alpha-Ti<sub>3</sub>C<sub>2</sub>Si, Cr-on-Ti substitution (3-fold site), 1 in 24
functional: HSE06
substitution energy: 3.04 eV